When a Ru-for-Zn substitution in zincite (ZnO) (charge +2) is calculated with DFT (r2SCAN) (remark: such values missed their lab check, which had only other elements), the average change in zinc 2p binding energy from its perfect-crystal value for 3 atoms 3.0 Å from the defect center (initial-state approximation) is 1.02 eV, the average change in zinc 2p binding energy from its perfect-crystal value for 3 atoms 3.3 Å from the defect center (initial-state approximation) is 1.03 eV, the initial-state Zn 2p BE shift vs. pristine bulk (one atom at 3.4 Å from the defect center, lower-valued of 2 distinct environments there) is 0.70 eV, the average initial-state Zn 2p core-level shift (CLS, binding-energy scale) from pristine bulk for 3 atoms in the shell 3.4 Å from the defect center, higher in value of the shell's 2 environments is 1.02 eV and the initial-state Zn 2p BE shift vs. pristine bulk (one atom, 5.3 Å from defect center) is 1.56 eV.
We ran DFT (r2SCAN) on a Pt-for-Ga substitution in InGaZnO₄ (space group P2/m) (Ga and Zn ordered in rows, charge +1) (remark: such values missed their lab check, which had only other elements) and found that its initial-state Zn 2p core-level binding energy shift relative to the pristine crystal, averaged over 2 atoms at 3.2 Å from the defect center (lower value of 2 inequivalent site types at that distance) is 0.47 eV, its average initial-state Zn 2p core-level shift (CLS, binding-energy scale) from pristine bulk for 2 atoms in the shell 3.2 Å from the defect center, higher in value of the shell's 2 environments is 0.65 eV, its initial-state Ga 2p BE shift vs. pristine bulk (one atom, 3.2 Å from defect center) is 0.67 eV, its initial-state Ga 2p BE shift vs. pristine bulk (one atom, 3.4 Å from defect center) is 0.24 eV, its average change in zinc 2p binding energy from its perfect-crystal value for 2 atoms 3.5 Å from the defect center (initial-state approximation) is 0.65 eV and its initial-state Ga 2p BE shift vs. pristine bulk (one atom, 3.5 Å from defect center) is 0.22 eV.